Simulation summary

formula & space group & case & method & electronic density of states near the Fermi level (within about 0.2 eV) [states/eV per atom] \\
\hline
SnC & P6$_3$/mmc & cell parameters taken from TiC & SCAN & 0.116 \\